compound; space group; system; functional; remark; result
SrMoSiO5 (100); #15; terminated by O over O and SrMoSiO; r2SCAN+U; -; displacement of surface oxygen atoms away from the middle of the slab -0.18 Å
Mg2SiO4; #164; Al_Si defect; r2SCAN with HSE06 band edges; further charges may be stable; "zero-phonon line for electron capture in charge state 0 4.59 eV; lattice reorganization energy λ (e⁻ capture, initial q = 0) 1.39 eV; mean phonon energy of the q → q − 1 electron-capture transition with q = 0 67 meV; S (Huang–Rhys, lower bound) for e⁻ capture at q = 0 20.6; classical electron capture barrier for charge state 0 1.84 eV; luminescence peak if a centre of charge 0 captures an electron radiatively 3.20 eV"
4H-SiC; -; F_C–C_Si complex; HSE06; -; "(+2/+3) thermodynamic transition level above the valence band edge 0.89 eV; (+2/+3) thermodynamic transition level below the conduction band edge 2.25 eV; (+1/+2) thermodynamic transition level above the valence band edge 1.77 eV; (+1/+2) thermodynamic transition level below the conduction band edge 1.37 eV; (0/+1) thermodynamic transition level above the valence band edge 1.97 eV; (0/+1) thermodynamic transition level below the conduction band edge 1.17 eV"
marcasite-type RuAs2 (110); #58; terminated by As over As and 2 Ru, from the bulk band edges; r²SCAN; -; conduction band minimum below the vacuum level 4.76 eV
AgInxAl1−xTe2 (x = 0.1); #122; random alloy; HSE06; -; "theoretical Eg^SOC 1.80 eV; theoretical bowing constant of the band gap 0.53 eV"
Sr2V0.75Ru0.25O4; #139; random alloy; r2SCAN+U; One of its two starts of the spins gave no result, and may have been far lower, so its energies are only upper limits; "energy of mixing -3.7 meV per atom; symmetric Margules parameter W -0.140 eV per shared site; net spin moment ms 0.00 μ_B/atom; mass per unit volume 5.35 g cm⁻³; excess volume relative to Vegard's law -0.2 %"
CaCTeO5 (111); #61; terminated by O over 3 O; r²SCAN; -; "ESS − EV (filled surface states) 0.37 eV; E_CBM − ESS (lowest unoccupied surface state) 0.40 eV; tensile surface stress τ averaged over in-plane directions 0.1 N/m"
alpha-Mg2V2O7; -; Co_Mg defect, site 4e at 0.15 0.12 0.46; r2SCAN with HSE06 band edges; -; "number of singly occupied orbitals in the +2 charge state 1; number of singly occupied orbitals in the +1 charge state 0.00; number of singly occupied orbitals in the 0 charge state 3; number of singly occupied orbitals in the -1 charge state 2"